Q: What does SevenNet-0 (machine-learned potential) give for Cu3AgPt in R3m?
A: The incompressibility is 142 GPa.

Task: estimate the DFT-LDA result for NbTa in Pm-3m.
Answer: incompressibility 211 GPa

Q: What does PET-OMAD-S (machine-learned potential) give for AlGa2In2P5 in Cm?
A: The incompressibility is 73 GPa.

Q: What does SevenNet-l3i5+D3(BJ) (machine-learned potential) give for antifluorite K2Se?
A: The incompressibility is 18 GPa.

Task: estimate the DFT-LDA result for AlInCu2O4 in C2/m.
Answer: incompressibility 173 GPa

Task: estimate the DFT (PBE) result for GaAlO3 in R32.
Answer: incompressibility 214 GPa

Q: What does GFN1-xTB (tight binding) give for Ge18SnSi in Cm?
A: The incompressibility is 69 GPa.

Task: estimate the MEAM (force field) result for FeCo2Ni in P4/mmm.
Answer: incompressibility 224 GPa

Q: What does PET-MAD-S 1.6 (machine-learned potential) give for CsTlTiF6 in P3m1?
A: The incompressibility is 27 GPa.

Task: estimate the PET-MAD-S 1.6 (machine-learned potential) result for SnSi in F-43m.
Answer: incompressibility 58 GPa

Q: What does Stillinger-Weber (force field) give for Zn2TeSe in Cm?
A: The incompressibility is 74 GPa.

Q: What does PET-OMat-S+D3(BJ) (machine-learned potential) give for In3Ga3Se2Te4 in Cm?
A: The incompressibility is 22 GPa.